{"formula": "Mg2SiSe4", "sg": "Pnma", "case": "neutral Se vacancy, Se-rich", "xc": "r²SCAN", "energy of formation [eV]": 2.58}
{"formula": "MgZnS2", "sg": "Pna2_1", "case": "V_Mg^{0} defect, Mg-rich limit", "xc": "r²SCAN", "energy of formation [eV]": 6.21}